Simulation summary

compound, system, method, remark, 298 K enthalpy referenced to the isolated reactants [kJ mol⁻¹]
the product complex of the gas-phase silylation HfI4 + Si2Cl6 → Hf(SiCl3)I3 + SiCl3I, singlet, PW6B95-D3(BJ)//ωB97X-D3(BJ), not checked against measurements, 59.5
pre-reactive complex for the protonolysis reaction RuClF4 + HCl → RuCl2F3 + HF in the gas phase, quartet spin state, PBE0-D3(BJ)//ωB97X-D3(BJ), not checked against measurements, -50.2
complex between the products SiH2IOC(CH3)(O) and HI of the gas-phase SiH2I2 + CH3C(O)OH protolysis, 2S+1 = 1, PBE0-D3(BJ)//ωB97X-D3(BJ), not checked against measurements, -9.9
product complex of the gas-phase abstraction Rh(cod)Cp + F → Rh(cyclo[CH2CH2CHCHCH2CHCHCH])Cp + HF, "doublet; cod: 1,5-cyclooctadiene", r2SCAN-D4//ωB97X-D3(BJ), not checked against measurements, -240.6